According to DFT (PBEsol), ZnPbAs2 in No. 122 has a compression modulus of 55 GPa.

At the r2SCAN meta-GGA level, Eu2PdCuP2 in P-6m2 shows a compression modulus of 84 GPa.